Calculated properties

Co2ZnSi2 (P4/mbm) was studied in DFT-r2SCAN, where its E_form equals -0.20 eV/atom.
Within MACE-MPA-0 (machine-learned potential), AlInGa2P3As (Cm) is found to have an E_form of -0.40 eV/atom.
Within AM05, Co4Al3Ge (P4/mmm) (remark: doubtful: it includes the strain energy of another functional's geometry) is found to have an E_form of -0.52 eV/atom.
K4Na2PBi (P-6m2) was studied in DFT-r2SCAN, where its E_form equals -0.45 eV/atom.
Mg2Cu3Bi (R-3m) was studied in MACE-MPA-0 (machine-learned potential), where its E_form equals 0.00 eV/atom.
CdSn2Se3 (P-3m1) was studied in MACE-MPA-0 (machine-learned potential), where its E_form equals -0.45 eV/atom.
Within DFT-HSE06, MgCuAs (P6_3/mmc) (remark: doubtful: it includes the strain energy of another functional's geometry) is found to have an E_form of -0.40 eV/atom.
Ca2AgAu4Sb3 (P-4m2) was studied in DFT-HSE06, where its E_form equals -0.48 eV/atom.
Ag2Cu3 (R-3m) was studied in optB88-vdW, where its E_form equals 0.16 eV/atom.
Ag3Pd (Pm-3m) was studied in rev-vdW-DF2, where its E_form equals -0.06 eV/atom.
HfZrNiSi3 (Amm2) was studied in DFT-r2SCAN, where its E_form equals -0.48 eV/atom.
ScWV4 (F-43m) was studied in RPA@r2SCAN, where its E_form equals 0.14 eV/atom.
Within DFT (LDA), BaCu2P4 (I4/mmm) (remark: doubtful: it includes the strain energy of another functional's geometry) is found to have an E_form of -0.49 eV/atom.
Ag2HgI4 (P-42m) was studied in DFT-PBEsol, where its E_form equals -0.42 eV/atom.
Within r2SCAN+SOC, ordered Sc0.5In0.25Al0.25N (Cmmm) (remark: doubtful: it includes the strain energy of another functional's geometry) is found to have an E_form of -1.32 eV/atom.
Within PET-MAD-S 1.6 (machine-learned potential), K2GaF5 (P4/mmm) is found to have an E_form of -3.06 eV/atom.